Calculated properties

Compound & System & Functional & Remark & Result \\
\hline
isolated slab of 6 cation layers cleaved from bulk rutile TiO2 (P42/mnm) along the (101) plane & 5 adsorbed HF per face in a 2×1 cell (50 Å²) & LDA on r2SCAN+rVV10 geometries & not checked against measurements & surface energy (mean of both faces, relative to the crystal and free HF at 0 K) -1.4 J/m2; E_ads per HF on the clean slab (negative if exothermic) -1.715 eV \\
substrate-free Hf0.5Zr0.5O2 film 8 cation layers thick, cut parallel to the (112) plane of the tetragonal P42/nmc crystal & clean (2×1) surface unit cell, Hf planes alternating with Zr planes, indexed to a 3.6 × 3.6 × 5.2 Å bulk cell & LDA on r2SCAN+rVV10 geometries & not checked against measurements; it may have no barrier to the lower form; only metastable & surface energy (mean of both faces) 1.9 J/m2; ΔE_tot w.r.t. the bulk P21/c phase 623.7 meV per cation; abs. face-to-face vacuum-level offset 0.00 eV \\
CoSi2(335) slab & unreconstructed fluorite lattice, miscut from (111), terraces capped by a whole Si-Co-Si triple layer, energetically preferred edge in PBEsol with chemical potentials halfway between their limits, 5-coordinate Si as the most undercoordinated atom, 1 additional Si atom per repeat compared with the bulk and terraces & RPBE on rescaled PBEsol geometries & not checked against measurements & surface energy (chemical potentials midway between the pure elements' limits) 1.6 J/m2 \\
substrate-free ZrO2 film 8 cation layers thick, cut parallel to the (112) plane of the tetragonal P42/nmc crystal & indexing cell 3.6 Å × 3.6 Å × 5.2 Å, O-to-NH substitution density of 1 per 37 Å² per side & r2SCAN+rVV10 & not checked against measurements; it may have no barrier to the lower form; only metastable & surface energy (mean of both faces, relative to the crystal and free NH3 and H2O at 0 K) 2.4 J/m2; energy above the monoclinic bulk (space group P21/c), with NH3 and H2O referenced to the free molecules at 0 K 741.5 meV per cation; reaction energy ΔE per replacement of O with NH on the pristine film, consuming NH3 and releasing H2O (negative if favourable) 0.963 eV; relative energy (vs. this slab's lowest-energy structure found) 14 meV per cation \\